DFT results

Au2Pt3 (#166), +3% shear, axes [11-20] and [0001] by EAM (force field) -> lowest optical phonon frequency at Γ (imaginary shown as negative) 34.35 cm-1
Sc3SiC (Pm-3m) by PBEsol -> transverse acoustic velocity v_T in polycrystalline form 5.185 km s⁻¹, Debye temperature from elastic wave velocities 664.1 K
BaS5Sr4 (#139) by HSE06 -> formation energy from the elements -2.31 eV/atom
NbTa3W4 (#65) by PBEsol+DMFT -> largest paramagnetic-state d-shell local moment at long times 0.061 μB, largest instantaneous d-electron local moment 1.700 μB, m*/m_band 1.008
NbW3 (#223) by MS2 (remark: doubtful) -> D(E) averaged from about 0.2 eV below to about 0.2 eV above E_F 0.675 states/eV per atom
GaNi2Y2 (#71), +1.5% (001) biaxial strain, out-of-plane dimension fixed by r2SCAN -> lowest optical phonon frequency at Γ (imaginary shown as negative) 120.9 cm-1
Cd2HgTe4Zn (#156) by TASK -> reciprocal of the direction-averaged inverse hole effective mass 0.238 m0
Ru2CdAl3 (Cmmm) by r2SCAN -> D(E) averaged from about 0.2 eV below to about 0.2 eV above E_F 0.314 states/eV per atom, free-carrier plasma energy averaged over all directions 4.448 eV, mean ρ_0 × λ over crystal directions 15.58 10⁻¹⁶ Ω m²
S4Se2Sn2Zr (#156), -3% strain applied along the [11-20] axis by r²SCAN+D3(BJ) -> atomic volume 23.5 Å3/atom
Mo4N3 (#65) by r²SCAN+D3(BJ) -> D(E) averaged from about 0.2 eV below to about 0.2 eV above E_F 0.454 states/eV per atom
SrCaPd2Zn (Imm2) by r2SCAN -> D(E) averaged from about 0.2 eV below to about 0.2 eV above E_F 0.403 states/eV per atom
Cu5Sn2 (#123) by r2SCAN -> D(E) averaged from about 0.2 eV below to about 0.2 eV above E_F 0.297 states/eV per atom
BaKNaSn (#216) by PET-OMat-S (machine-learned potential) (remark: without LO-TO splitting) -> highest Γ-point phonon frequency 129 cm-1
Bi2CuIn8Ni (#139) by MACE-MPA-0 (machine-learned potential) -> atomic volume 27.0 Å3/atom
BaHfV2O8 (P-3m1) by PET-OMat-S (machine-learned potential) -> atomic volume 17.3 Å3/atom
AsPdSb (#31) by HSE06 -> lowest optical phonon frequency at Γ (imaginary shown as negative) 83.20 cm-1